3-layer stack of BN in Ab Ca Ab stacking, sites labeled bottom to top, uppercase for anions and lowercase for cations by HSE06-D3(BJ) on r²SCAN+rVV10 geometries (remark: not checked against measurements) => potential step ΔV (upper minus lower vacuum) 0.0 mV, P_2D (out of plane, positive upward) 0.000 pC/m
monolayer MoSSe (Se-Mo-S from bottom to top) on monolayer WSe2 with AbA BcB stacking, stacking notation starts at the bottom, capitals mark anions, common in-plane lattice imposed on the layers by rev-vdW-DF2 in Quantum ESPRESSO on VASP's geometries (remark: not checked against measurements; a Janus layer's step is sensitive to this code's pseudopotentials) => potential step ΔV (upper minus lower vacuum) -752.8 mV
antiparallel bilayer of boron phosphide on MoS2 in AbA Ac stacking, stacking notation starts at the bottom, capitals mark anions, common in-plane lattice imposed on the layers by HSE06-D3(BJ) on r²SCAN+rVV10 geometries (remark: not checked against measurements) => potential step ΔV (upper minus lower vacuum) 96.7 mV
parallel heterobilayer of CdBr2 on InSe with AbbA BcA stacking, stacking notation starts at the bottom, capitals mark anions, common in-plane lattice imposed on the layers by optB86b-vdW (remark: not checked against measurements) => potential step ΔV (upper minus lower vacuum) 62.5 mV, ω_shear (rigid layers) 12.8 cm⁻¹, interlayer breathing frequency ωLB in the rigid-layer model 24.8 cm⁻¹
bilayer of WSSe (S-W-Se from the bottom) on MoSSe (S-Mo-Se from the bottom) in AbA CbC stacking, stacking notation starts at the bottom, capitals mark anions, common in-plane lattice imposed on the layers by optB86b-vdW (remark: not checked against measurements) => potential step ΔV (upper minus lower vacuum) 1408.3 mV, ω_shear (rigid layers) 12.6 cm⁻¹, interlayer breathing frequency ωLB in the rigid-layer model 27.3 cm⁻¹
a 5-layer stack of WSe2 in AbA BaB AcA BaB AbA stacking, sites lettered from the bottom, anions in capitals by HSE06-D3(BJ) on r²SCAN+rVV10 geometries (remark: not checked against measurements) => potential step ΔV (upper minus lower vacuum) -0.1 mV, P_2D (out of plane, positive upward) -0.001 pC/m
a parallel bilayer of H-MoTe2 in AbA BcB stacking, under a vertical pressure of 8 GPa, sites lettered from the bottom, anions in capitals by HSE06-D3(BJ) on r²SCAN+rVV10 geometries (remark: not checked against measurements) => potential step ΔV (upper minus lower vacuum) -140.5 mV
parallel bilayer of MgCl2 on H-MoTe2 in AbA AbC stacking, stacking notation starts at the bottom, capitals mark anions, common in-plane lattice imposed on the layers by HSE06-D3(BJ) on r²SCAN+rVV10 geometries (remark: not checked against measurements) => potential step ΔV (upper minus lower vacuum) 81.3 mV